Simulation summary

(112̄0) ZrSn₁₅S₃₂ surface (R3̄m, no. 166)
functional: r²SCAN
γ_surf: 0.42 J m-2

Ni5IrGa2 (Pbam)
functional: r²SCAN
current spin polarization P (majority minus minority): 13 %
smallest unscreened plasma frequency for any polarisation direction: 3.27 eV
maximum directional plasma frequency ωp,max: 3.87 eV
ρλ product: 13.2 10⁻¹⁶ Ω m²
ρ × λ (best axis): 10.6 10⁻¹⁶ Ω m²
resistivity × electron MFP, worst axis: 15.0 10⁻¹⁶ Ω m²

In₈Tc(PF₆)₇F₆ (P1, no. 1)
functional: r²SCAN
remark: the magnetic order is undecided
largest local moment: 1.66 Bohr magnetons
Js: 0.02 T
energetic preference for ferromagnetism over the lowest-lying alternative ordering: 0.0 meV per magnetic atom

(100) SmBi₃O₆ surface (Pa3̄, no. 205)
functional: r²SCAN
remark: 4f levels left out
VBM depth below vacuum: 4.18 eV

LiGdCuTe4 (P4/nmm)
functional: r2SCAN+rVV10
mean atomic volume: 26.1 Å^3/atom

Y2CSe (R-3m), (10-14) surface
functional: r²SCAN
remark: on (10−14), next to Y
DFT-r2SCAN reaction barrier for H₂ dissociation from the adsorbed molecular precursor: 0.29 eV
dissociative adsorption barrier of gas-phase H₂ (r2SCAN): 0.157 eV
DFT-r2SCAN transition-state energy for bond cleavage in H₂: 0.16 eV

(110) Cr₂Mn₃Ga surface (P4/mmm, no. 123)
functional: r²SCAN
γ_surf: 1.30 J m-2

Lu5Pd2Bi (I4/mcm), (103) surface
functional: r²SCAN
γ_surf: 1.13 J m-2

Mg8CoAl15O32 (R-3m)
functional: HSE
computed band gap: 5.40 eV

Ga28Al3SbO48 (P1)
functional: HSE
formation enthalpy: -2.02 eV/atom

Sr₃Sc(BO₃)₃ (R3̄, no. 148)
functional: HSE
computed band gap: 6.67 eV

Ga₃SbTe₃ (Cm, no. 8)
functional: HSE
computed Eg^dir: 0.75 eV
computed electronic band gap Eg with SOC included: 0.62 eV